DFT results

LDA on r2SCAN+rVV10 geometries predicts that a slab model of the monoclinic HfO2 (-111) surface (P21/c, free-standing, 6 cation layers) (bare, doped with 1 Zr for Hf per 44 Å² cell, dopants in the second cation layer) (remark: the same calculation in r2SCAN+rVV10 missed its lab check) has a segregation energy from the film's middle (negative if favorable) of 0.001 eV per Zr.

transition-state theory on rev-vdW-DF2//r2SCAN+rVV10 predicts that (cyclopentadienyl)tris(dimethylamido)hafnium adsorbed on a full inhibitor layer of 1,2,4-triazole (bound by triazole → C2H3N3*; 3.8 per nm²) on clean Ru(0001) surface (lateral cell area: 1.57 nm²) (remark: not checked against measurements; with estimated vibrations) has an Arrhenius Ea for molecular desorption at 250 °C of 0.65 eV, a base-10 logarithm of the rate constant for desorption of the intact molecule in s⁻¹ at 150 °C of 11.4 and a base-10 logarithm of the rate constant for desorption of the intact molecule in s⁻¹ at 250 °C of 12.9.

rev-vdW-DF2//r2SCAN+rVV10 predicts that the reaction Hhfac → C5HF6O2* + H* (by C-H scission; Hhfac = hexafluoroacetylacetone (enol)) on clean Cu(111) surface (lateral cell area: 0.88 nm²) (remark: not checked against measurements) has a reaction energy before product desorption, relative to the separated reactants of 0.27 eV.

HSE06+rVV10 on r2SCAN+rVV10 geometries gives a single Sb adatom on freestanding graphene with a divacancy passivated by 4 H atoms, one per edge atom (remark: the same calculation in r2SCAN+rVV10 missed its lab check) a −ΔE_ads at the most stable site, relative to the free atom of 0.21 eV, a transition-state energy for penetration relative to the free atom of 2.43 eV, a ΔE_min (ref. adatom on pristine sheet) of -0.02 eV and a saddle-point energy for permeation through the sheet, relative to an adatom on the pristine sheet of 2.62 eV.

DFT-PBEsol predicts that monoclinic ZrO2 (P21/c) alloyed with Al and Nb at 12.5% and 12.5% of the metal sites, respectively (fully relaxed Zr24Al4Nb4O64 supercell, one special quasi-random structure) (remark: not checked against measurements) has a pseudocubic lattice parameter, shortest axis of 5.059 Å, a pseudocubic lattice parameter bpc, with apc ≤ bpc ≤ cpc of 5.098 Å and a largest pseudocubic lattice parameter of 5.290 Å.

r2SCAN-D4//ωB97X-D3(BJ) gives gaseous MoCl(OEt) (name: chloro(ethoxo)molybdenum) a ΔE_elec(triplet − quintet) of 0.72 eV.

r2SCAN + transition-state theory with r2SCAN vibrations gives cubic AlPt [P2_13] (Al-rich by 0.2 at.%) (remark: this method missed its lab check on diffusion in compounds; a lower path may exist) an Ea of the net-transport (non-tracer) diffusivity of Pt at 300 °C of 2.74 eV, a log10 D_Pt (cm²/s) at 100 °C, net transport, not tracer of -39.3, a log10 D_Pt (cm²/s) at 300 °C, net transport, not tracer of -26.4, a log10 D_Pt (cm²/s) at 400 °C, net transport, not tracer of -22.8, a D0 of Pt for net transport (not tracer diffusion) of 0.005 cm²/s and an activation volume ΔV* of the net-transport diffusion coefficient of Pt (not the tracer coefficient) of 1.01 atomic volumes.

ωB97X-D3(BJ) predicts that the transition state of the gas-phase oxidative addition WCp2 + CH4 → WH(CH3)Cp2 (reaction step 2 of 2 on the singlet potential energy surface) has a magnitude of the imaginary wavenumber of 597 cm⁻¹ and an overall charge on the first reactant's atoms by Hirshfeld (stockholder) partitioning of 0.00 e.

r2SCAN with half a core hole predicts that an O atom (neighbours Zn at 1.92 Å (which has 4 O), Zn at 2.02 Å (4 O), In at 2.13 Å (6 O), Zn at 2.45 Å (5 O); 2.28 Å from the defect) at an O vacancy (charge 0; the missing O was bonded to 1 In and 3 Zn; nearest metals In at 1.5 Å, Zn at 1.7 Å, Zn at 2.4 Å, Zn at 2.4 Å and In at 3.4 Å) in amorphous In-Zn oxide (In:Zn = 1:1) (1 eV broadening, energy scale calibrated to ZnO's measured peak) (remark: such values missed their lab check; a learned potential made the glass) has an O K-edge onset energy (σ = 0.25 Mb) of 531.15 eV, a center of mass of the O K-edge XAS spectrum between 528 and 548 eV of 538.33 eV, an energy position of peak 1 of 3 in the O K-edge X-ray absorption near-edge structure of 533.6 eV, an energy of the 2nd of 3 peaks in the O K-edge XANES of 538.3 eV and an O K-edge absorption peak energy (3rd of 3 peaks) of 545.3 eV.

RPBE predicts that a Mo monomer on bare RuAl(110) (unreacted on the surface) (remark: the same calculation in r2SCAN+rVV10 missed its lab check) has a binding energy relative to the free atom (positive = bound) of 4.25 eV.

HSE06 ΔSCF on r2SCAN+rVV10 geometries predicts that a surface Al atom (bonded to 3 O, and to F of the adsorbate; 0.3 Å above the adsorbate-free surface's top heavy atom) beside intact adsorbed XeF2 on clean (0001) face of Al2O3 in the alpha phase (0.73 nm⁻² coverage) (remark: its lab check passed, but had no case like this; at best metastable, as a reacted form is lower) has a ΔBE(Al 2p3/2) vs. the substrate peak of -0.09 eV.

r2SCAN+rVV10 predicts that antipolar orthorhombic (Pbca) HfO2 with Y on 12.5% of the cation sites, Ge on 6.25% of the cation sites and compensating vacancies on 3.12% of the O sites (stress-free, one quasi-random Hf26Y4Ge2O62 cell) has an effective coordination number of Y of 7.0, a d_mean(Y), bond length of 2.276 Å, an effective coordination number of Hf of 6.5, a d_mean(Hf), bond length of 2.125 Å, an effective coordination number of Ge of 4.9 and a d_mean(Ge), bond length of 1.859 Å.

hybrid DFT (HSE06) gives Li_{i} diffusion in periclase (MgO) (path: the lowest for long-range travel, charge +1) (remark: not checked against measurements) a barrier height for migration of 1.43 eV, a pressure derivative of the migration barrier, dE_m/dP of 3.7 Å3, a strain derivative of the migration barrier for biaxial strain in the (001) plane (tensile positive), minimum over orientations of -230 meV/%, a biaxial strain sensitivity of the activation energy for migration, (001) plane, tension positive, signed maximum over orientations of 36 meV/%, a minimum strain derivative of the migration barrier over orientations, uniaxial stress along [110] (tensile strain positive) of -137 meV/% and an upper limit over orientations of the slope of hopping barrier versus tensile strain, uniaxial loading along [110] of 17 meV/%.

r2SCAN+rVV10 gives the reaction Si-CH3 + H2 → Si-H + CH4 of one molecule with one Si-CH3 bond in a-SiCN:H with 39 at.% H (modeled as Si36N22C28H54) (one site picked for a low-lying TS, d(Si–C) = 1.87 Å, attacked Si bound to 2 N + 2 C, leaving C to 3 H + 1 Si, ∠Si–C–X = 109°, 110°, 114°) (remark: the glass is a bond-switching model; other bonds change too) a ΔE_ZPE at the TS (vs. free gas + empty glass) of 0.11 eV.

HSE06-D3(BJ)//r2SCAN+rVV10 with a CCSD(T) cluster correction gives the reaction PH2* + H* → PH* + H2(g) (elimination from an adsorbed fragment; the group's H leaves with the other site's H, and its P atom bonds to that site) at the two atoms of one dimer (Si-PH2 and Si-H) on otherwise H-covered Si(001)-2×1 (2.36 nm² cell) (remark: not checked against measurements) an E_rxn to fully separated products of 1.24 eV, a reaction energy ΔE before by-product desorption, products adsorbed of 1.17 eV and an energy required to desorb the gaseous product of 0.07 eV.

harmonic transition-state theory on r2SCAN+rVV10//rev-vdW-DF2 gives CH3CHCH* → CH3CCH* + H* on Co(0001) (remark: the same calculation in rev-vdW-DF2 missed its lab check on barriers) a log10 of the forward rate constant in s⁻¹ at 200 °C of 12.2, a log10 of the forward rate constant in s⁻¹ at 300 °C of 12.2, a log10 of the forward rate constant in s⁻¹ at 400 °C of 12.3 and a log10 of the reverse reaction rate per site in s⁻¹ at unit coverages and 300 °C of 3.7.

HSE06-D3(BJ)//r2SCAN+rVV10 predicts that the reaction Si-H* + BuSH → Si-SBu* + H2 (BuSH = butanethiol) on low-cristobalite SiO2(101) carrying 4.9 Si-H moieties per nm² (lateral cell area: 1.63 nm²) (remark: not checked against measurements) has a reaction energy before product desorption, relative to the separated reactants of -0.84 eV, an overall energy change of reaction from isolated reactants to isolated products of -0.80 eV and an energy of desorption of the volatile product of 0.05 eV.

r2SCAN+rVV10 predicts that one He atom in silicon oxycarbide (amorphous, 9 at% C, 0 at% H, model formula Si42C10O64) (at one cell's lowest site, centred 2.97 Å from the nearest atom of the undisturbed glass, closest contacts He to O 2.98 Å and He to O 2.98 Å, at rest) (remark: the glass is a bond-switching model) has a He Bader charge of -0.01 e, a greatest distance moved by any atom of the glass of 0.01 Å and an E_strain (glass) of 0.00 eV.

PBE0-D3(BJ)//ωB97X-D3(BJ) gives CH2CHO → HCO + CH2 (gas phase) (parent molecule: vinoxy radical) (remark: not checked against measurements) a bond dissociation energy at 0 K of 4.30 eV.

DFT (r2SCAN) gives wurtzite AlN ((0001) film at -3% biaxial strain) (remark: not checked against measurements) a unit-cell edge length a of 3.014 Å and a c-axis length of 5.057 Å.

rev-vdW-DF2//r2SCAN+rVV10 predicts that the reaction Mo(PhEt)2 → C16H19Mo* + H* (by C-H scission; Mo(PhEt)2 = bis(ethylbenzene)molybdenum) at a full inhibitor layer of pyridine (bound by pyridine → C5H4N* + ½ H2; 4.7 per nm²), less one molecule per cell, on clean W(110) surface (lateral cell area: 1.48 nm²) (remark: not checked against measurements; a spectator ligand has slipped on or left its metal; a structure isn't fully relaxed; other bonds change too; the inhibitors move aside, over an unknown barrier) has a transition-state energy referenced to the reactants at infinite separation of 0.20 eV, a change in transition-state energy on inhibition, inhibited minus uninhibited, most favourable site on each surface of 3.45 eV and a reaction energy before product desorption, relative to the separated reactants of -0.60 eV.

HSE06 on r2SCAN geometries predicts that an O atom (bonded to 2 In and 2 Zn; 2.95 Å from the defect) at interstitial H (charge -1; as a hydroxyl; nearest metals Ga at 2.2 Å, Zn at 2.2 Å, Ga at 2.5 Å, Zn at 2.6 Å and In at 3.1 Å) in amorphous oxide with a metal composition of In:Ga:Zn = 4:2:3 (remark: such values missed their lab check; a learned potential made the glass; metals trap two of the electrons, and in HSE06 such forms are almost never as stable as charge +1; includes a lasting rearrangement of the glass) has a ¹⁷O C_Q of -2.66 MHz.

DFT (r2SCAN) gives Ca/Si co-substituted wurtzite Al0.67Sc0.33N with cation-site fractions of 4.17% Ca and 4.17% Si (zero stress, single Al28Sc16Si2Ca2N48 SQS, monodomain state) (remark: not checked against measurements) a second-order elastic constant C11 of 289 GPa, a second-order elastic constant C12 of 140 GPa, a second-order elastic constant C13 of 129 GPa, a second-order elastic constant C33 of 209 GPa and a second-order elastic constant C44 of 94 GPa.

DFT (LDA) predicts that monoclinic Hf0.5Zr0.5O2 (P21/c) alloyed with Ga and V at 9.38% and 9.38% of the metal sites, respectively (fully relaxed Hf13Zr13Ga3V3O64 supercell, one special quasi-random structure) (remark: not checked against measurements) has a mean electronic dielectric constant of 5.46.

r2SCAN (VASP) predicts that As_Ge at the (111) extrinsic stacking fault in cubic Ge [Fd-3m] (q = +1) (remark: not checked against measurements) has a ΔE_seg (site adjacent to the fault plane, nearest position, negative = segregation favored) of -0.009 eV and an E_seg at the most stable site near the fault, negative for binding of -0.031 eV.

HSE06 + Boltzmann transport with a constant mean free path predicts that B20-type GeRh (r2SCAN-optimized geometry) (remark: the same calculation in r2SCAN missed its lab check; the mean Hall coefficient's sign depends on the scattering that is assumed) has a weak-field ordinary Hall coefficient at 295 K of 26.6 ×10⁻¹⁰ m³/C.

DFT (r2SCAN) gives the Σ9 (111)/(-1-15) asymmetric tilt CSL boundary about the [1-10] axis in fcc Rh (remark: not checked against measurements) an ideal work of separation of 3.75 J m-2.

rev-vdW-DF2 gives CH3CNCH3(a) → CH3NCCH2(a) + H(a) on the (110) face of CsCl-prototype RuSi terminated by both Ru and Si (remark: not checked against measurements) a ΔE_rxn (species adsorbed separately) of 0.50 eV.

RPBE gives Ta on Al's site in θ-CuAl2 [I4/mcm] (remark: not checked against measurements) a trace of the relaxation volume tensor of -0.2 Å3, a dE_f/dε for biaxial strain in the (001) plane, tension positive of 0 meV/% and a formation energy change per unit tensile strain under [100] uniaxial stress of 0 meV/%.

PBE0-D3(BJ) predicts that the gas-phase reaction Zn(acnac)2 → Zn(acnac) + acnac (acnac: 4-methylamino-3-penten-2-onato) (remark: not checked against measurements) has a bond dissociation enthalpy (BDE) at 298 K of 395.3 kJ/mol and an entropy of reaction at 298 K and 1 bar of 213 J/(mol K).

r2SCAN ΔSCF gives an O atom (neighbours Ga at 1.79 Å (which has 4 O), Ga at 1.81 Å (5 O); 2.86 Å from the defect) at an O vacancy holding one H (charge -1; as H on metal; the missing O was bonded to 3 Ga; nearest metals Ga at 1.5 Å, Ga at 1.7 Å, Ga at 2.1 Å, Ga at 3.2 Å and Ga at 3.4 Å) in amorphous Ga-Zn oxide (Ga:Zn = 5:1) (remark: not checked against measurements; a learned potential made the glass; metals trap two of the electrons, and in HSE06 such forms are almost never as stable as charge +1; without the cell's charged background, about 0.2 eV higher per unit of positive charge) an O 1s chemical shift in binding energy, referenced to the average of all O sites in the defect-free film of -1.07 eV.

ωB97M-V/SMD//B3LYP-D4 predicts that the aqueous cleavage of the In-O bond of In(OH)F(H2O)-OIn(OH)2(H2O) (a cluster model of In2O3) by acid hydrolysis with H3O⁺ (3 further explicit waters, etchant at 1 mol/L, hydrolysis) (remark: this method missed its lab check; includes the metal's uptake of water; the metal may hold too few waters; forms with a further bridge, which can be much lower, were left out) has a G_rel of the reactant complex (RC) at 25 °C, with the infinitely separated reactants set to zero of -80.2 kJ/mol, a ΔG‡ (In–O cleavage, 25 °C, vs. separated reactants) of -21.4 kJ/mol and a Gibbs energy ΔG of the post-reactive complex relative to the reactants at infinite separation (25 °C) of -40.0 kJ/mol.